Calculated properties

formula  space group  method  remark  result
Sr(ClO3)2  Fdd2  DFT (r2SCAN)  signs depend on the cell's orientation  d33 coefficient for second-harmonic generation 0.55 pm/V; d32 coefficient for second-harmonic generation 0.15 pm/V; d31 coefficient for second-harmonic generation 0.04 pm/V
Y2TiMoO8  I-4  DFT (r2SCAN)  signs depend on the cell's orientation  d14 coefficient for second-harmonic generation 5.82 pm/V; d31 coefficient for second-harmonic generation 2.46 pm/V
P₂PdS₆  C2  DFT (r2SCAN)  signs depend on the cell's orientation  d16 coefficient for second-harmonic generation 199 pm/V; d22 coefficient for second-harmonic generation -177 pm/V; d23 coefficient for second-harmonic generation 18.4 pm/V; d14 coefficient for second-harmonic generation 1.72 pm/V
CuAu-I Ga₀.₅Al₀.₅As  -  DFT (r2SCAN)  signs depend on the cell's orientation  d31 coefficient for second-harmonic generation -56.4 pm/V
B₄S₇Sn  Pmn2₁  DFT (r2SCAN)  signs depend on the cell's orientation  d33 coefficient for second-harmonic generation -13.3 pm/V; d31 coefficient for second-harmonic generation 12.1 pm/V; d32 coefficient for second-harmonic generation 6.38 pm/V
AgMgO₄P  I4̄  DFT (r2SCAN)  signs depend on the cell's orientation  d31 coefficient for second-harmonic generation -0.93 pm/V; d14 coefficient for second-harmonic generation -0.10 pm/V
K5Pr4Si4O16F  I-4  DFT (r2SCAN)  signs depend on the cell's orientation  d31 coefficient for second-harmonic generation -0.18 pm/V; d14 coefficient for second-harmonic generation 0.05 pm/V
As₂CaS₄  P1  DFT (r2SCAN)  signs depend on the cell's orientation  d14 coefficient for second-harmonic generation -6.69 pm/V; d32 coefficient for second-harmonic generation -6.67 pm/V; d12 coefficient for second-harmonic generation -6.47 pm/V; d16 coefficient for second-harmonic generation 3.24 pm/V
C₄KLaN₈Si  P2₁2₁2  DFT (r2SCAN)  signs depend on the cell's orientation  d14 coefficient for second-harmonic generation -1.12 pm/V
W3MoSe4S4  P-6m2  DFT (r2SCAN)  signs depend on the cell's orientation  d22 coefficient for second-harmonic generation 17.1 pm/V
51R-SiC  R3m  DFT (r2SCAN)  signs depend on the cell's orientation  d33 coefficient for second-harmonic generation 9.17 pm/V; d31 coefficient for second-harmonic generation -5.76 pm/V; d22 coefficient for second-harmonic generation 0.48 pm/V
CN₆ScSi₄Y  P6₃mc  DFT (r2SCAN)  signs depend on the cell's orientation  d33 coefficient for second-harmonic generation -10.4 pm/V; d31 coefficient for second-harmonic generation 2.47 pm/V